Computed values

When the Re₂Ti (110) surface (I4/mmm, No. 139) is calculated with r2SCAN, the surface energy is 3.11 J m⁻².
We ran r2SCAN on the (111) surface of Ti2Co2SnTe (I-42d) (no spin) (remark: may be polar) and found that its surface energy is 1.94 J m⁻².
We ran r2SCAN on the AlNiCu₂ (103) surface (P4mm, No. 99) (no spin) and found that its surface energy is 1.83 J m⁻².
When the SnZnCuLiS₄ (001) surface (I-4, No. 82) is calculated with r2SCAN+rVV10, the surface energy is 0.67 J m⁻².
When the AlRe₅WV₃ (118) surface (I4/mmm, No. 139) is calculated with r2SCAN, the surface energy is 3.48 J m⁻².
When the YPb₆Te₇ (3-2-12) surface (R-3, No. 148) is calculated with r2SCAN+rVV10, the surface energy is 0.33 J m⁻².
We ran r2SCAN on the TiMg₂O₄ (10-1) surface (P2/c, No. 13) and found that its surface energy is 1.51 J m⁻².
When the CaBa₂B₂N₄ (310) surface (C2/m, No. 12) is calculated with r2SCAN+rVV10 (remark: perhaps lowered by a distortion), the surface energy is 1.09 J m⁻².
We ran r2SCAN on the (001) surface of KHf2S4 (Pnma) and found that its surface energy is 0.44 J m⁻².
We ran r2SCAN on the Fe₄YP₂ (110) surface (P4₂/mnm, No. 136) and found that its surface energy is 1.71 J m⁻².
We ran r2SCAN on the Hf₂ScN (10-13) surface (P3m1, No. 156) and found that its surface energy is 1.80 J m⁻².
When the Ni₄ScSi (11-23) surface (P6₃/mmc, No. 194) (no spin) is calculated with r2SCAN, the surface energy is 2.02 J m⁻².
When the Co₁₄Mn₄V (100) surface (P-1, No. 2) is calculated with r2SCAN, the surface energy is 2.62 J m⁻².
When the MgCaS₂ (11-22) surface (P3m1, No. 156) is calculated with r2SCAN+rVV10, the surface energy is 0.75 J m⁻².
We ran r2SCAN on the Ga₇Mn₃ (22-1) surface (C2/m, No. 12) and found that its surface energy is 0.83 J m⁻².
When the Sr₄ON (102) surface (P2/m, No. 10) is calculated with r2SCAN, the surface energy is 0.66 J m⁻².